Computed values

* non-crystalline InGaZnO4 formed by cooling at 3 kelvin per picosecond, Ga atom (bonded to 4 O; 3.68 Å from the defect) at an O vacancy holding one H (charge +1; as H on metal; the missing O was bonded to 2 In, 1 Ga and 1 Zn; nearest metals Ga at 1.6 Å, Zn at 2.0 Å, In at 2.2 Å, In at 2.6 Å and Zn at 3.3 Å): HSE06 on r²SCAN geometries (remark: such values missed their lab check; a learned potential made the glass) nuclear quadrupole coupling constant C_Q of ⁷¹Ga -18.9 MHz